Simulation summary

According to r2SCAN on HSE06 geometries, Sb replacing Zn (Sb_Zn) in ZnO (charge +2, spin 1/2, about C3v symmetry, nucleus: Zn with 4 O at 1.93 to 2.11 Å, 3.31 Å from the atom with the most spin, mean of 3 alike) (remark: this charge is never the stable one) has a CQ(⁶⁷Zn) of 25.6 MHz and a spin-up minus spin-down electron count in the atom's Voronoi cell of 0.003 electrons.
According to r2SCAN on HSE06 geometries, the vacancy-W pair (V_Ga–W_In) in ZnGaInO4 [P2/m, no. 10] (Ga and Zn ordered in rows, charge +2, spin 1, on the In site with 6 O at a mean 2.19 Å, about C1 symmetry, nucleus: Zn with 4 O at 1.92 to 2.00 Å, 4.09 Å from the atom with the most spin) (remark: the sign means little, as η is near 1) has a CQ(⁶⁷Zn) of -13.1 MHz.